alpha-HGaO<sub>2</sub>, -0.75% [010] uniaxial strain
functional: HSE06@PBE
calculated bandgap: 5.4 eV
measured: HGaO2 (α, orthorhombic, Pnma): optical gap 5.27 eV (direct allowed, sol-gel film on quartz annealed at 300 C, UV-VIS absorption)

YScO3 [P63/mmc], +1.6% uniaxial strain along [1-100], other dimensions held
functional: PBEsol
calculated bandgap: 3.1 eV
measured: YScO3 (amorphous): band gap 6.0 eV (film)

Ag<sub>3</sub>LiS<sub>2</sub> [Ibam, no. 72], +0.75% [100] uniaxial strain
functional: vdW-DF
calculated bandgap: 2.0 eV

MgZn<sub>3</sub>S<sub>2</sub>Se<sub>2</sub> [Pm, no. 6]
functional: RPBE
calculated bandgap: 1.7 eV

Rb<sub>3</sub>Cl<sub>2</sub>Br [P-6m2, no. 187]
functional: r2SCAN
calculated bandgap: 4.7 eV

half-Heusler ScPtSb
functional: PBEsol
calculated bandgap: 0.7 eV

Si4CGe3 [Pm], +3.6% uniaxial strain along [001]
functional: GFN1-xTB (tight binding)
calculated bandgap: 0.0 eV

In<sub>2</sub>AlGaO<sub>6</sub> [R3, no. 146], -1% (0001) biaxial strain
functional: HSE06@PBE
calculated bandgap: 3.6 eV

PdPt<sub>3</sub>Ge<sub>2</sub>Si<sub>2</sub> [Pm, no. 6]
functional: revPBE
calculated bandgap: 0.0 eV

LiNb<sub>2</sub>O<sub>4</sub> [Fd-3m, no. 227]
functional: WC
calculated bandgap: 0.0 eV

Mg<sub>6</sub>CdZnO<sub>8</sub> [P2/m, no. 10], +0.5% (010) biaxial strain
functional: PBEsol
calculated bandgap: 2.7 eV

2H-SiC [P63mc], +1.5% biaxial strain in the (10-10) plane, other dimensions held
functional: GFN1-xTB (tight binding)
calculated bandgap: 2.6 eV
measured: unstrained SiC (2H, P63mc): band gap 3.2 eV

Li<sub>2</sub>GeS<sub>3</sub> (lithium metathiogermanate) [Cc, no. 9], +3.38% shear deformation between [001] and [010]
functional: HSE06@PBE
calculated bandgap: 3.4 eV

WMo<sub>2</sub>S<sub>6</sub>, 2D slab
functional: revPBE
calculated bandgap: 1.8 eV

ZrSiO4 [F-43m]
functional: HSE06@PBE
calculated bandgap: 6.5 eV
measured: ZrSiO4 (body-centred tetragonal, I41/amd): band gap 6.5 eV (approximate experimental value)

Cu<sub>2</sub>InAlO<sub>4</sub> [P2/m, no. 10]
functional: GW (G₀W₀@PBE)
calculated bandgap: 2.1 eV

rutile zinc difluoride [P4<sub>2</sub>/mnm, no. 136], P = 2.5 GPa
functional: PBE+D3(BJ)
calculated bandgap: 3.5 eV
measured: ZnF2 (P42/mnm) at ambient pressure: band gap 7.0 eV

SrAl<sub>2</sub>ZrO<sub>6</sub> [R32, no. 155], P = 12 GPa
functional: LAK
calculated bandgap: 4.1 eV

In<sub>2</sub>GaSb<sub>3</sub> [Imm2, no. 44]
functional: PBE+D3(BJ)
calculated bandgap: 0.0 eV

GeC<sub>2</sub>O<sub>6</sub> [C222, no. 21]
functional: r2SCAN
calculated bandgap: 5.0 eV

FeSi2 [P4/mmm], +1.5% uniaxial strain along [100], other dimensions held
functional: LAK
calculated bandgap: 0.0 eV
measured: unstrained FeSi2 (β, Cmce): band gap 0.86 eV (quasidirect)

HfO2 [Pca21]
functional: PW91
calculated bandgap: 4.3 eV
measured: HfO2 (phase not stated): band gap 5.8 eV (approximate value)

SnSi<sub>3</sub>O<sub>8</sub> [P-4, no. 81]
functional: PBE0
calculated bandgap: 6.4 eV

SiO<sub>2</sub> (silicon dioxide) [P4<sub>1</sub>2<sub>1</sub>2, no. 92], P = 4 GPa
functional: PBE0@PBE
calculated bandgap: 8.6 eV
measured: SiO2 (phase not stated) at ambient pressure: band gap 9.0 eV (indirect)